Computed values

Compound, Space group, Theory, Remark, Electron band mass [m_0]
ZnHg3STe3, R3m, HSE06, -, 0.05
K2H2Se, C2/c, r2SCAN+SOC, doubtful, 0.63
Cd4SbAs3Br4, Cm, r2SCAN+D3(BJ), doubtful: it relaxed to a cell whose proportions differ from the given one's by over 8%, 0.27
RbK3Cl4F4, Amm2, WC, -, 1.56
Hg2CdZnS4, I-4, GLLB-SC, -, 0.11
InSc2YN4, I4/mmm, rSCAN, -, 0.36
Cu2SiSeTe2, Cmc21, LDA, doubtful: the gap is so narrow that the bands may be inverted, 0.41
ZnLiAsO4, I-4, AM05, -, 0.46